Calculated properties

formula & symmetry & system & functional & remark & result \\
\hline
TaNa2CsS4 & I-42m & - & DFT (r2SCAN) & - & formation energy from the elements -1.43 eV per atom \\
ZnRu5Nb4 & P4/mmm & neutral point defect Vac_Nb (14-fold site), 40-atom supercell, referenced to the pure elements & BEEF-vdW & doubtful: it includes the strain energy of another functional's geometry & formation energy 1.89 eV \\
InSbTe2 & P4/mmm & - & DFT (r2SCAN) & - & lattice parameter a 4.446 Å; lattice parameter c 6.269 Å \\
RbBS3 & P21/c & - & WC & doubtful: it includes the strain energy of another functional's geometry & formation energy from the elements -0.85 eV per atom \\